| Compound | Case | Theory | Remark | φ (uncoated substrate) [eV] |
|---|---|---|---|---|
| unmodified TiN (100) surface | ordered monolayer of the thiol C2H6S (R-SH → RS* + ½ H2, R = ethyl), 4.48 molecules per nm², 2 per cell | optB88-vdW on rev-vdW-DF2 geometries | not checked against measurements; noisy by about 0.05 eV | 3.19 |
| (111) face of bare gold | ordered monolayer of the thiol C4H10S (R-SH → RS* + ½ H2, R = butyl), 3.92 molecules per nm², 2 per cell | r2SCAN+rVV10 on rev-vdW-DF2 geometries | not checked against measurements; without the herringbone reconstruction | 5.30 |
| (111) face of bare rhodium | ordered monolayer of the thiol C4H10S (R-SH → RS* + ½ H2, R = butyl), 4.02 molecules per nm², 1 per cell | optB88-vdW on rev-vdW-DF2 geometries | not checked against measurements; noisy by about 0.05 eV | 5.46 |
| (0001) face of bare ruthenium | ordered monolayer of the amine C6H7N (R-NH2 → RNH2*, R = phenyl), 4.54 molecules per nm², 2 per cell | optB88-vdW on rev-vdW-DF2 geometries | not checked against measurements; noisy by about 0.05 eV | 5.32 |
| (100) face of bare copper | ordered monolayer of the amine C4H11N (R-NH2 → RNH2*, R = butyl), 4.51 molecules per nm², 2 per cell | r2SCAN+rVV10 on rev-vdW-DF2 geometries | not checked against measurements | 4.65 |
| (111) face of bare silver | ordered monolayer of the thiol C12H10S (R-SH → RS* + ½ H2, R = biphenyl-4-yl), 4.63 molecules per nm², 2 per cell | BEEF-vdW on rev-vdW-DF2 geometries | not checked against measurements | 4.63 |
| (110) face of bare tantalum | ordered monolayer of the thiol C6H6S (R-SH → RS* + ½ H2, R = phenyl), 3.72 molecules per nm², 2 per cell | optB88-vdW on rev-vdW-DF2 geometries | not checked against measurements; noisy by about 0.05 eV | 4.99 |
| bare W(110) | ordered monolayer of the sulfonic acid C4H10O3S (R-SO3H → RSO3* + ½ H2, R = butyl), 4.04 molecules per nm², 2 per cell | optB88-vdW on rev-vdW-DF2 geometries | not checked against measurements; noisy by about 0.05 eV | 5.07 |
| bare Mo(110) | ordered monolayer of the carboxylic acid C12H24O3 (R-COOH → RCOO* + ½ H2, R = 11-hydroxyundecyl), 4.77 molecules per nm², 1 per cell | BEEF-vdW on rev-vdW-DF2 geometries | not checked against measurements | 4.79 |
| bare Ir(111) | ordered monolayer of the thiol C18H38S (R-SH → RS* + ½ H2, R = octadecyl), 5.24 molecules per nm², 1 per cell | rev-vdW-DF2 | not checked against measurements | 5.79 |
| (0001) face of bare cobalt | ordered monolayer of the phosphonic acid C8H19O3P (R-PO(OH)2 → RPO3* + H2, R = octyl), 3.81 molecules per nm², 1 per cell | optB88-vdW on rev-vdW-DF2 geometries | not checked against measurements; noisy by about 0.05 eV | 5.23 |